crystal	system	theory	remark	result
non-crystalline In-Zn oxide of metal composition In:Zn = 1:5	O atom (bonded to 2 In and 1 Zn; 3.03 Å from the defect) at an O vacancy (charge 0; the missing O was bonded to 2 In and 2 Zn; nearest metals In at 1.2 Å, Zn at 2.0 Å, In at 2.5 Å, Zn at 2.7 Å and Zn at 3.6 Å)	DFT-r2SCAN	such values missed their lab check; a learned potential made the glass	¹⁷O quadrupolar coupling constant C_Q 4.46 MHz; electric-field-gradient (EFG) asymmetry η 0.26
amorphous multicomponent oxide with In, Ga and Zn cations in a mole ratio of 2:3:1	O atom (bonded to 1 In, 1 Ga and 1 Zn at 1.81 to 2.06 Å), defect-free quenched configuration #7	LAK on r2SCAN geometries	such values missed their lab check; a learned potential made the glass	¹⁷O quadrupolar coupling constant C_Q 4.68 MHz
non-crystalline In-Ga oxide of metal composition In:Ga = 1:2	O atom (bonded to 1 In and 2 Ga; 3.48 Å from the defect) at interstitial H (charge +1; as a hydroxyl; nearest metals Ga at 2.5 Å, Ga at 2.7 Å, Ga at 2.7 Å, In at 2.7 Å and Ga at 3.3 Å)	LAK on r2SCAN geometries	such values missed their lab check; a learned potential made the glass	¹⁷O quadrupolar coupling constant C_Q 4.88 MHz
amorphous multicomponent oxide with In, Ga and Zn cations in a mole ratio of 1:2:1	O atom (bonded to 1 In, 1 Ga and 1 Zn at 1.85 to 2.06 Å), defect-free quenched configuration #8	r2SCAN with semicore states	such values missed their lab check; a learned potential made the glass	¹⁷O quadrupolar coupling constant C_Q 4.47 MHz
non-crystalline Ga-Zn oxide of metal composition Ga:Zn = 1:5	O atom (bonded to 1 Ga and 3 Zn; 2.84 Å from the defect) at interstitial H (charge -1; as a hydroxyl; nearest metals Zn at 2.3 Å, Zn at 2.4 Å, Zn at 2.5 Å, Ga at 2.5 Å and Zn at 2.7 Å)	DFT-r2SCAN	such values missed their lab check; a learned potential made the glass; metals trap two of the electrons, and in HSE06 such forms are almost never as stable as charge +1; includes a lasting rearrangement of the glass	¹⁷O quadrupolar coupling constant C_Q -2.66 MHz; electric-field-gradient (EFG) asymmetry η 0.41
non-crystalline In-Ga oxide of metal composition In:Ga = 3:1	O atom (bonded to 1 In and 2 Ga; 2.69 Å from the defect) at an O vacancy (charge 0; the missing O was bonded to 3 In and 1 Ga; nearest metals In at 1.8 Å, In at 2.0 Å, Ga at 2.1 Å, In at 2.7 Å and Ga at 3.7 Å)	LAK on r2SCAN geometries	such values missed their lab check; a learned potential made the glass; it may ionize in a larger cell	¹⁷O quadrupolar coupling constant C_Q 5.04 MHz
non-crystalline Ga-Zn oxide of metal composition Ga:Zn = 2:1	O atom (bonded to 3 Ga; 3.05 Å from the defect) at interstitial H (charge -1; as a hydroxyl; nearest metals Ga at 2.4 Å, Zn at 2.4 Å, Zn at 2.5 Å, Ga at 3.0 Å and Ga at 3.4 Å)	HSE06 on r2SCAN geometries	such values missed their lab check; a learned potential made the glass; metals trap two of the electrons; includes a lasting rearrangement of the glass	¹⁷O quadrupolar coupling constant C_Q 6.12 MHz
amorphous multicomponent oxide with In, Ga and Zn cations in a mole ratio of 4:1:1	O atom (bonded to 2 In and 1 Ga; 2.30 Å from the defect) at interstitial H (charge +1; as a hydroxyl; nearest metals Ga at 2.3 Å, Ga at 2.6 Å, In at 2.7 Å, Zn at 3.2 Å and In at 3.2 Å)	DFT-r2SCAN	such values missed their lab check; a learned potential made the glass	¹⁷O quadrupolar coupling constant C_Q 5.03 MHz; electric-field-gradient (EFG) asymmetry η 0.27
amorphous multicomponent oxide with In, Ga and Zn cations in a mole ratio of 1:1:2	O atom (bonded to 1 Ga and 2 Zn; 3.77 Å from the defect) at an O vacancy holding one H (charge -1; as H on metal; the missing O was bonded to 1 In, 1 Ga and 2 Zn; nearest metals In at 1.7 Å, Zn at 2.1 Å, Zn at 2.2 Å, Ga at 2.6 Å and Ga at 3.5 Å)	HSE06 on r2SCAN geometries	such values missed their lab check; a learned potential made the glass; metals trap two of the electrons, and in HSE06 such forms are almost never as stable as charge +1	¹⁷O quadrupolar coupling constant C_Q 3.85 MHz
non-crystalline In-Ga oxide of metal composition In:Ga = 2:1	O atom (bonded to 2 In and 1 Ga at 1.86 to 2.28 Å), defect-free quenched configuration #5	LAK on r2SCAN geometries	such values missed their lab check; a learned potential made the glass	¹⁷O quadrupolar coupling constant C_Q 4.30 MHz
amorphous multicomponent oxide with In, Ga and Zn cations in a mole ratio of 2:1:2	O atom (neighbours Ga at 1.85 Å (which has 4 O), Zn at 1.86 Å (3 O), Zn at 1.92 Å (4 O); 3.38 Å from the defect) at an O vacancy holding one H (charge +1; as H on metal; the missing O was bonded to 2 In and 1 Zn; nearest metals In at 2.1 Å, Zn at 2.5 Å, Zn at 2.6 Å, In at 2.7 Å and Zn at 3.2 Å)	HSE06 on r2SCAN geometries	such values missed their lab check; a learned potential made the glass	¹⁷O quadrupolar coupling constant C_Q 4.68 MHz; electric-field-gradient (EFG) asymmetry η 0.34
amorphous In-Ga-Zn oxide (In:Ga:Zn = 1:4:1)	O atom (bonded to 1 In and 3 Ga; 3.03 Å from the defect) at an O vacancy holding one H (charge +1; as H on metal; the missing O was bonded to 1 In and 2 Ga; nearest metals Ga at 2.1 Å, In at 2.5 Å, Ga at 2.6 Å, Ga at 3.2 Å and Ga at 3.4 Å)	LAK on r2SCAN geometries	such values missed their lab check; a learned potential made the glass	¹⁷O quadrupolar coupling constant C_Q 2.42 MHz
amorphous multicomponent oxide with In, Ga and Zn cations in a mole ratio of 1:1:4	O atom (bonded to 2 Ga and 1 Zn; 2.95 Å from the defect) at an O vacancy (charge 0; the missing O was bonded to 1 In, 1 Ga and 2 Zn; nearest metals Ga at 1.6 Å, Zn at 1.7 Å, In at 2.1 Å, Zn at 2.6 Å and Ga at 3.3 Å)	LAK on r2SCAN geometries	such values missed their lab check; a learned potential made the glass	¹⁷O quadrupolar coupling constant C_Q 3.34 MHz
amorphous In-Zn oxide (In:Zn = 1:1)	O atom (bonded to 4 Zn; 3.69 Å from the defect) at interstitial H (charge -1; as a hydroxyl; nearest metals In at 2.6 Å, Zn at 2.6 Å, In at 2.6 Å, In at 2.9 Å and Zn at 2.9 Å)	HSE06 on r2SCAN geometries	such values missed their lab check; a learned potential made the glass; metals trap two of the electrons, and in HSE06 such forms are almost never as stable as charge +1; includes a lasting rearrangement of the glass	¹⁷O quadrupolar coupling constant C_Q -2.97 MHz
non-crystalline In-Ga oxide of metal composition In:Ga = 1:5	O atom (bonded to 1 In and 2 Ga; 3.15 Å from the defect) at an O vacancy holding one H (charge +1; as H on metal; the missing O was bonded to 3 Ga; nearest metals Ga at 1.8 Å, Ga at 1.9 Å, Ga at 2.2 Å, Ga at 3.6 Å and Ga at 3.8 Å)	HSE06 on r2SCAN geometries	such values missed their lab check; a learned potential made the glass	¹⁷O quadrupolar coupling constant C_Q 5.62 MHz
amorphous multicomponent oxide with In, Ga and Zn cations in a mole ratio of 1:3:6	O atom (bonded to 5 Zn; 2.78 Å from the defect) at an O vacancy holding one H (charge -1; as H on metal; the missing O was bonded to 1 Ga and 3 Zn; nearest metals Zn at 1.5 Å, Ga at 1.7 Å, Zn at 2.0 Å, Zn at 2.3 Å and Ga at 3.5 Å)	LAK on r2SCAN geometries	such values missed their lab check; a learned potential made the glass; metals trap two of the electrons, and in HSE06 such forms are almost never as stable as charge +1	¹⁷O quadrupolar coupling constant C_Q 3.42 MHz
am-In₂O₃	O atom (bonded to 4 In; 2.73 Å from the defect) at an O vacancy holding one H (charge -1; as H on metal; the missing O was bonded to 3 In; nearest metals In at 1.7 Å, In at 1.9 Å, In at 2.2 Å, In at 3.3 Å and In at 3.7 Å)	HSE06 on r2SCAN geometries	such values missed their lab check; a learned potential made the glass; the structure isn't a minimum in HSE06; it may ionize in a larger cell; metals trap two of the electrons, and in HSE06 such forms are almost never as stable as charge +1	¹⁷O quadrupolar coupling constant C_Q 2.40 MHz
amorphous In-Ga-Zn oxide (In:Ga:Zn = 3:2:1)	O atom (bonded to 4 In; 3.88 Å from the defect) at an O vacancy with one H 2.8 Å away (charge -1; as H on metal; the missing O was bonded to 4 In; the metals nearest to the vacant site are In at 1.7 Å, In at 2.0 Å, In at 2.2 Å, In at 2.4 Å and Ga at 3.4 Å)	HSE06 on r2SCAN geometries	such values missed their lab check; a learned potential made the glass; it may ionize in a larger cell; metals trap two of the electrons, and in HSE06 such forms are almost never as stable as charge +1	¹⁷O quadrupolar coupling constant C_Q 3.31 MHz
amorphous multicomponent oxide with In, Ga and Zn cations in a mole ratio of 3:1:1	O atom (bonded to 3 In and 1 Ga at 1.87 to 2.35 Å), defect-free quenched configuration #7	r2SCAN with semicore states	such values missed their lab check; a learned potential made the glass	¹⁷O quadrupolar coupling constant C_Q 3.31 MHz
non-crystalline Ga-Zn oxide of metal composition Ga:Zn = 1:1	O atom (bonded to 1 Ga and 2 Zn; 3.05 Å from the defect) at an O vacancy (charge +2; the missing O was bonded to 1 Ga and 3 Zn; nearest metals Ga at 2.2 Å, Zn at 2.7 Å, Zn at 2.8 Å, Zn at 2.8 Å and Zn at 3.1 Å)	DFT-r2SCAN	such values missed their lab check; a learned potential made the glass; includes a lasting rearrangement of the glass	¹⁷O quadrupolar coupling constant C_Q 6.52 MHz; electric-field-gradient (EFG) asymmetry η 0.34
non-crystalline In-Zn oxide of metal composition In:Zn = 2:1	O atom (bonded to 4 In at 2.08 to 2.32 Å), defect-free quenched configuration #4	LAK on r2SCAN geometries	such values missed their lab check; a learned potential made the glass	¹⁷O quadrupolar coupling constant C_Q 3.23 MHz
low-density non-crystalline InGaZnO₄ (mass density 5.24 g/cm³)	O atom (bonded to 1 In, 1 Ga and 2 Zn; to 1 Ga and 2 Zn without the defect; 3.26 Å from the defect) at interstitial H (charge +1; as a hydroxyl; nearest metals Zn at 2.4 Å, Zn at 2.4 Å, Zn at 2.7 Å, In at 2.8 Å and Ga at 2.9 Å)	LAK on r2SCAN geometries	such values missed their lab check; a learned potential made the glass; includes a lasting rearrangement of the glass	¹⁷O quadrupolar coupling constant C_Q 1.57 MHz
non-crystalline In-Ga oxide of metal composition In:Ga = 1:1	O atom (bonded to 1 In and 2 Ga; 2.60 Å from the defect) at an O vacancy with one H 4.3 Å away (charge -1; as H on metal; the missing O was bonded to 1 In and 2 Ga; the metals nearest to the vacant site are Ga at 1.6 Å, Ga at 1.7 Å, In at 1.8 Å, Ga at 2.7 Å and Ga at 4.2 Å)	LAK on r2SCAN geometries	such values missed their lab check; a learned potential made the glass; metals trap two of the electrons, and in HSE06 such forms are almost never as stable as charge +1	¹⁷O quadrupolar coupling constant C_Q 4.22 MHz
amorphous Ga-Zn oxide (Ga:Zn = 1:2)	O atom (neighbours Ga at 1.88 Å (which has 4 O), Zn at 1.90 Å (3 O), Zn at 1.94 Å (4 O), Zn at 2.31 Å (5 O); 2.48 Å from the defect) at an O vacancy holding one H (charge +1; as H on metal; the missing O was bonded to 1 Ga and 2 Zn; nearest metals Ga at 1.7 Å, Zn at 2.0 Å, Zn at 2.1 Å, Ga at 3.0 Å and Zn at 3.4 Å)	HSE06 on r2SCAN geometries	such values missed their lab check; a learned potential made the glass	¹⁷O quadrupolar coupling constant C_Q 3.34 MHz; electric-field-gradient (EFG) asymmetry η 0.40